DFT results

- Ga2Zn7Mg3 (space group R-3m, rhombohedral): r²SCAN calculated VBM–CBM gap 0.00 eV
- ZnCa2Sb (space group Amm2, orthorhombic): r2SCAN+rVV10 (remark: metallic, and in good metals electrons carry most of the heat) B/G 1.38, longitudinal wave speed cL 4.62 km s⁻¹, shear wave velocity 2.81 km s⁻¹, average elastic wave velocity vm 3.10 km s⁻¹, Debye characteristic temperature 306 K, κ_min 0.63 W/mK
- Rb3Li2UBr9 (space group P-3m1): HSE calculated minimum direct energy gap 3.07 eV
- PbVO2H2F3 (space group P-1, triclinic): r2SCAN+U+rVV10 TCW -39 K
- Ag2As3 (space group C2/m): r²SCAN B/G 4.02, longitudinal wave speed cL 3.57 km s⁻¹, shear wave velocity 1.54 km s⁻¹, average elastic wave velocity vm 1.74 km s⁻¹, Debye characteristic temperature 182 K, κ_min 0.46 W/mK
- BaScPt2Al (space group I-4m2): r²SCAN absorption cross section per unit volume of a small sphere in water from 400 to 700 nm 20 μm²/μm³, absorption cross section per unit volume of a small sphere in water from 700 to 1350 nm 7.4 μm²/μm³
- FeZn2K3F9 (space group C2/m, monoclinic): r2SCAN+U energy above hull (E_hull) 2 meV/atom, density 3.90 g/cc
- CuPdY (space group Cmcm, orthorhombic): r²SCAN enthalpy of formation -0.59 eV atom⁻¹
- In3RhMgY (space group Pmma, orthorhombic): r²SCAN Y-site Vzz -6.04 ×10²¹ V/m², ηQ(Y) 0.68, Mg-site Vzz -2.99 ×10²¹ V/m², ηQ(Mg) 0.00, magnitude of the Mg quadrupole coupling constant 14.4 MHz, Mg NQR frequency ν_NQR (highest line) 4.31 MHz
- C24H30Cl2N2O6 (space group P-1, triclinic): r2SCAN+rVV10 shifted to the HSE06 gap n(589 nm) at 32° from the b axis 1.52, n (λ = 589 nm, E at 32° to a) 1.80, refractive index (589 nm, 13° from c) 1.87
- SnRbCsSe2S (space group C2/m, monoclinic): r2SCAN+rVV10 number of electrons in occupied 5p states per Sn atom 2.1, number of electrons in occupied 4p states per Se atom 4.9, band center ε_4p − E_VBM of occupied Se states -0.85 eV, number of electrons in occupied 3p states per S atom 4.8, band center ε_3p − E_VBM of occupied S states -2.07 eV
- Mg2Ir5SiB2 (space group P4/mbm): r²SCAN colour parameter L* 72, a* value -1, b* (CIELAB color) -1, chroma C* 2
- Pb5S2I6 (space group C2/m, monoclinic): r2SCAN+rVV10 enthalpy of formation -0.72 eV atom⁻¹
- V2NaKO6 (space group C2/c, monoclinic): r²SCAN CBM effective mass 15.00 m0
- Al2GaCo3 (space group P4/mmm, tetragonal): r²SCAN (remark: metallic, and in good metals electrons carry most of the heat) B/G 1.42, longitudinal wave speed cL 6.87 km s⁻¹, shear wave velocity 4.13 km s⁻¹, average elastic wave velocity vm 4.57 km s⁻¹, Debye characteristic temperature 603 K, κ_min 1.7 W/mK
- InPt4Sc5 (space group P4/mmm, tetragonal): r²SCAN interband part of Im ε(ω) at a photon energy of 0.5 eV 40, interband part of Im ε(ω) at a photon energy of 0.75 eV 16, interband part of Im ε(ω) at a photon energy of 1 eV 15, interband part of Im ε(ω) at a photon energy of 1.25 eV 14, interband part of Im ε(ω) at a photon energy of 1.5 eV 12, interband part of Im ε(ω) at a photon energy of 2 eV 8.8